Pt3Mg/a-ZrO2 stack / r2SCAN meta-GGA (remark: a learned potential made the glass) / Φ_m,vac (separated metal slab) 4.03 eV / ideal work of separation with unrelaxed surfaces 2.24 J/m2